Computed values

At the DFT-PBEsol level, CaSn [P4/mmm, No. 123] shows a theoretical density of 4.93 g cm⁻³ and an electronic DOS g(E$_{F}$) of 0.35 per eV per atom.

According to r2SCAN+rVV10, Ba2AuN [P-3m1] has a theoretical density of 7.38 g cm⁻³, a decomposition energy (negative if stable) of 37 meV/atom and a cohesive energy of 3.95 eV atom⁻¹.

At the DFT (r2SCAN) level, GaN$_{4}$TaZn$_{2}$ [I$\bar{4}$2m, No. 121] shows a theoretical density of 7.45 g cm⁻³, a decomposition energy (negative if stable) of 22 meV/atom and a cohesive energy of 4.77 eV atom⁻¹.

At the DFT (r2SCAN) level, CdLaTl [P6$_{3}$mc, No. 186] shows a theoretical density of 8.87 g cm⁻³, a decomposition energy (negative if stable) of -51 meV/atom, a cohesive energy of 2.89 eV atom⁻¹ and an electronic DOS g(E$_{F}$) of 0.10 per eV per atom.

According to r2SCAN+rVV10, K$_{2}$NiPt$_{2}$Te$_{4}$ [Fmmm, No. 69] has a theoretical density of 6.55 g cm⁻³, a decomposition energy (negative if stable) of 78 meV/atom and a cohesive energy of 3.81 eV atom⁻¹.

At the r2SCAN+rVV10 level, BrCl$_{2}$CsSr [I4/mcm, No. 140] shows a theoretical density of 3.44 g cm⁻³, a decomposition energy (negative if stable) of 27 meV/atom and a cohesive energy of 3.93 eV atom⁻¹.

At the DFT (r2SCAN) level, Li3Pt3H4 [P-3m1] shows a theoretical density of 10.60 g cm⁻³, a decomposition energy (negative if stable) of 68 meV/atom, a cohesive energy of 3.54 eV atom⁻¹ and an electronic DOS g(E$_{F}$) of 0.15 per eV per atom.

According to DFT (r2SCAN), Mo3B2 [P4/mbm] has a theoretical density of 9.05 g cm⁻³, a decomposition energy (negative if stable) of 21 meV/atom, a cohesive energy of 6.25 eV atom⁻¹ and an electronic DOS g(E$_{F}$) of 0.47 per eV per atom. When it is measured, the density is 9 g/cm³ (tetragonal).

According to r2SCAN+rVV10, B$_{2}$Li$_{5}$ [R$\bar{3}$m, No. 166] has a theoretical density of 0.87 g cm⁻³, a cohesive energy of 3.05 eV atom⁻¹ and an electronic DOS g(E$_{F}$) of 0.30 per eV per atom.

At the DFT (r2SCAN) level, Co$_{3}$NZn [Pm$\bar{3}$m, No. 221] shows a theoretical density of 8.27 g cm⁻³, a decomposition energy (negative if stable) of -31 meV/atom, a cohesive energy of 4.14 eV atom⁻¹ and an electronic DOS g(E$_{F}$) of 0.50 per eV per atom.

At the DFT (r2SCAN) level, B$_{4}$MgTc [Pbam, No. 55] shows a theoretical density of 4.82 g cm⁻³, a decomposition energy (negative if stable) of 66 meV/atom, a cohesive energy of 5.72 eV atom⁻¹ and an electronic DOS g(E$_{F}$) of 0.21 per eV per atom.

At the r2SCAN+rVV10 level, AgCs$_{2}$I$_{6}$Lu [Fm$\bar{3}$m, No. 225] shows a theoretical density of 5.20 g cm⁻³ and a cohesive energy of 3.20 eV atom⁻¹.

According to DFT (r2SCAN), strontium azide [Fddd, No. 70] has a theoretical density of 2.73 g cm⁻³, a decomposition energy (negative if stable) of 60 meV/atom and a cohesive energy of 4.59 eV atom⁻¹. Experimentally, it has a density of 2.73 g/cm³.

According to r2SCAN+rVV10, FHgO$_{2}$Se [P$\bar{1}$, No. 2] has a theoretical density of 5.82 g cm⁻³, a decomposition energy (negative if stable) of 29 meV/atom and a cohesive energy of 2.98 eV atom⁻¹.

According to rev-vdW-DF2, Br$_{4}$Pd [P2/c, No. 13] has a theoretical density of 5.30 g cm⁻³.

According to DFT (r2SCAN), potassium hexafluorohafnate [P$\bar{3}$m1, No. 164] has a theoretical density of 4.38 g cm⁻³, a decomposition energy (negative if stable) of 25 meV/atom and a cohesive energy of 5.17 eV atom⁻¹. Experimentally, K2HfF6 (C2/c) has a density of 4.76 g/cm³.

At the DFT (r2SCAN) level, Al$_{2}$C$_{2}$Ge [P$\bar{3}$m1, No. 164] shows a theoretical density of 3.97 g cm⁻³, a decomposition energy (negative if stable) of 622 meV/atom, a cohesive energy of 4.79 eV atom⁻¹ and an electronic DOS g(E$_{F}$) of 0.14 per eV per atom.

At the optB86b-vdW level, Bi$_{2}$Po$_{2}$Te [R$\bar{3}$m, No. 166] shows a theoretical density of 8.20 g cm⁻³.

According to DFT (r2SCAN), Cs$_{2}$Pd [P6$_{3}$/mmc, No. 194] has a theoretical density of 4.99 g cm⁻³ and a cohesive energy of 1.76 eV atom⁻¹.

At the DFT (r2SCAN) level, B$_{2}$MoNb$_{2}$ [P4/mbm, No. 127] shows a theoretical density of 8.25 g cm⁻³, a decomposition energy (negative if stable) of -39 meV/atom, a cohesive energy of 6.89 eV atom⁻¹ and an electronic DOS g(E$_{F}$) of 0.26 per eV per atom.

At the r2SCAN+rVV10 level, NaAg(NO3)2 [R-3] shows a theoretical density of 3.47 g cm⁻³, a decomposition energy (negative if stable) of 4 meV/atom and a cohesive energy of 3.79 eV atom⁻¹.

According to r2SCAN+rVV10, Ga$_{4}$K$_{2}$Na$_{6}$Ni$_{3}$ [P$\bar{3}$m1, No. 164] has a theoretical density of 2.47 g cm⁻³, a decomposition energy (negative if stable) of 61 meV/atom, a cohesive energy of 2.51 eV atom⁻¹ and an electronic DOS g(E$_{F}$) of 0.47 per eV per atom.

At the DFT (r2SCAN) level, GeScTi [I4/mmm, No. 139] shows a theoretical density of 4.90 g cm⁻³, a decomposition energy (negative if stable) of 16 meV/atom, a cohesive energy of 4.98 eV atom⁻¹ and an electronic DOS g(E$_{F}$) of 0.52 per eV per atom.

At the DFT (r2SCAN) level, AsLi$_{2}$RbS$_{4}$ [I$\bar{4}$2m, No. 121] shows a theoretical density of 2.66 g cm⁻³, a decomposition energy (negative if stable) of 3 meV/atom and a cohesive energy of 3.31 eV atom⁻¹.